HfSeS in P3m1, No. 156, carriers: holes; PBEsol, with the gap widened to HSE06's; electronic permittivity with the gap widened to HSE06's: 9.5; static permittivity with the gap widened to HSE06's: 40.2
Mn2PbAs2 in P-3m1, No. 164; HSE06; calculated band gap: 0.83 eV
TaCO4 in Cmmm, No. 65; r²SCAN, of the electrons alone, at long wavelengths; birefringence: 0.182; refractive index: 1.848
Y2ZrO5 in P-1, No. 2; r2SCAN; density: 5.33 g/cm³; cohesive energy: 7.35 eV/atom
LiPdPtAl in F-43m, No. 216; PBEsol; formation energy: -0.88 eV per atom
TiTc2Si in Fm-3m, No. 225; linear response in r²SCAN; electron-phonon coupling λ: 0.69
PbBiO2I in C2/m; HSE06; calculated band gap: 2.85 eV; vs observed: PbBiO2I (I4/mmm): optical gap 1.92 eV (powder, diffuse reflectance)
Li2CdOCl2 in Cmc2_1, No. 36; r2SCAN; calculated least direct gap: 3.62 eV